First-principles data

## trigonal Y7In2CN4 (#164), spin-orbit: if heavy
r2SCAN with the coupling to phonons results
Sommerfeld coefficient γ in r2SCAN, with any correction for spin-orbit coupling: 7.51 mJ/(mol K²)

## tetragonal HoTm (#123)
DFT (r2SCAN) results
remark: 4f moments left out
net moment: 0.00 μB/atom

## orthorhombic YF3 (Pnma), temperature: 300
DFT (r2SCAN) results
lattice thermal conductivity in its best direction at 300 K by the Boltzmann equation in r2SCAN: 4.92 W/(m K)
mean lattice thermal conductivity with one isotope of each element at 300 K by the Boltzmann equation in r2SCAN: 4.31 W/(m K)
share of the heat-carrying phonons' scattering that is by four-phonon collisions at 300 K by the Boltzmann equation in r2SCAN: 7.0 %
free path beyond which half of the heat is carried at 300 K by the Boltzmann equation in r2SCAN: 11.0 nm
lattice thermal conductivity along a at 300 K by the Boltzmann equation in r2SCAN: 4.90 W/(m K)
lattice thermal conductivity along b at 300 K by the Boltzmann equation in r2SCAN: 4.92 W/(m K)

## tetragonal ZnBe3Te4(102) surface (#121)
DFT (r2SCAN) results
surface energy: 0.40 J/m2

## orthorhombic tin(IV) oxide (#62)
hybrid DFT (HSE06) results
energy of formation: -1.60 eV/atom
experiment: SnO2 (tetragonal, P42/mnm): formation enthalpy = -577.6 kJ/mol (298.15 K)

## tetragonal CdGa2SnP4 (#111)
r2SCAN+rVV10 results
bulk modulus: 78 GPa

## calcite-type FeBO3 (R-3c)
hybrid DFT (HSE06) results
largest atomic moment: 4.10 μB
magnetisation: 0.00 T
lead of parallel spins over the best other order: -101 meV per magnetic atom
experiment: ordered moment = 4.7 μB (for Fe, 77 K), saturation magnetisation = 0.011 T (calcite type, 300 K, weak ferromagnetic moment)

## rhombohedral Mg2IrTcO6 (#146)
DFT (r2SCAN) results
density: 6.89 g/cm³
energy above competing phases: 75 meV/atom
cohesive energy: 5.29 eV/atom
states at Fermi level: 0.31 per eV per atom

## tetragonal Zn2GaAl (#123)
DFT (r2SCAN) results
energy of formation: 0.07 eV/atom

## rhombohedral aluminium trifluoride
DFT (r2SCAN) results
static permittivity: 4.8
experiment: static permittivity = 6

## Mg2ZnV2O8 (I-4), temperature: 300
Boltzmann equation in PET-MAD, on a structure that the potential relaxed and DFT didn't results
share of the lattice thermal conductivity that is tunnelling between modes at 300 K by the Boltzmann equation in a learned potential: 52.47 %
share of the heat-carrying phonons' scattering that is by four-phonon collisions at 300 K by the Boltzmann equation in a learned potential: 8.8 %
free path beyond which half of the heat is carried at 300 K by the Boltzmann equation in a learned potential: 6.5 nm
lattice thermal conductivity along a at 300 K by the Boltzmann equation in a learned potential: 1.72 W/(m K)
lattice thermal conductivity along b at 300 K by the Boltzmann equation in a learned potential: 1.72 W/(m K)
lattice thermal conductivity along c at 300 K by the Boltzmann equation in a learned potential: 1.05 W/(m K)

## monoclinic DyBiSbAsSe6 (#11)
Meep, on r2SCAN with the gap of HSE06 results
wire-grid transmittance at 365 nm: 58 %